Computed values

Pb$_5$HgSTe$_5$ in Cm by PBEsol -> mean electron mass 0.30 electron masses
AgSbF$_2$Br$_2$ in Pmn2$_1$ by LDA -> mean electron mass 0.35 electron masses
CaI2, sheet by PBEsol -> mean electron mass 0.60 electron masses
yttrium scandium indium nitride YScInN$_3$ in I4mm, (100) in-plane biaxial strain of +2% by GLLB-SC -> mean electron mass 0.22 electron masses
ScGaZnO4 in R3m, -3% uniaxial strain along [11-20] by PBE -> mean electron mass 0.33 electron masses
Li3SbS3 in R3c by PBEsol -> mean electron mass 0.53 electron masses
SiO2 in Imma by r²SCAN -> mean electron mass 0.63 electron masses [measured: SiO2 (amorphous): electron mass 0.5 m_e (film, tunnelling effective mass, thermally grown thin oxide, Fowler-Nordheim tunnelling)]
YScGaN3 in P3m1 by RPBE -> mean electron mass 0.38 electron masses
CdZn$_3$S$_3$Se in P3m1 by r²SCAN -> mean electron mass 0.17 electron masses
ZrGeSi$_2$O$_8$ in C2, (100) in-plane biaxial strain of -4.5% by PW91 -> mean electron mass 0.69 electron masses
ordered Ga$_{0.2}$Al$_{0.8}$P in Cm, (001) in-plane biaxial strain of -2% by PBEsol -> mean electron mass 0.33 electron masses
Hf$_2$Pt$_2$S$_7$Se in Cm by PBEsol -> mean electron mass 0.41 electron masses
CaInNH2 in P-6m2, hexagonal by PBE+D3(BJ) -> mean electron mass 0.11 electron masses
calcium lead tin oxide Ca$_2$PbSnO$_6$ in Pmm2, lattice parameters set to Ca$_2$TiSnO$_6$ values by WC -> mean electron mass 0.21 electron masses
sodium aluminum oxide NaAlO$_2$ in R3m, under 4.5 GPa by PBE -> mean electron mass 0.41 electron masses
zincblende HfC by PBE -> mean electron mass 0.46 electron masses
lanthanum yttrium lutetium oxide LaYLu$_2$O$_6$ in Pm by revTPSS (remark: doubtful) -> mean electron mass 0.53 electron masses
MnSO4 in Cmcm by LDA+U (remark: doubtful) -> mean electron mass 1.79 electron masses
strontium calcium zirconium oxide SrCaZr$_2$O$_6$ in Imm2 by LAK -> mean electron mass 0.75 electron masses
ZrOS in F$\bar{4}$3m by WC -> mean electron mass 0.46 electron masses
pyrochlore In$_2$Ge$_2$O$_7$ by r²SCAN+D3(BJ) -> mean electron mass 0.22 electron masses
ordered W$_{0.25}$Mo$_{0.75}$S$_2$ in P$\bar{6}$m2, (0001) in-plane biaxial strain of +0.5% by GFN1-xTB (tight binding) (remark: doubtful: it relaxed to a cell whose proportions differ from the given one's by over 8%) -> mean electron mass 0.86 electron masses
21R-SiC, under uniaxial strain of -0.75% in the [0001] direction by PBE+D3(BJ) -> mean electron mass 0.44 electron masses [measured: unstrained SiC (phase not stated): electron mass 0.6 m_e (mean value)]
demicheleite-(Br) (BiSBr) in Pnma, under uniaxial strain of +2.25% in the [010] direction by LDA -> mean electron mass 0.36 electron masses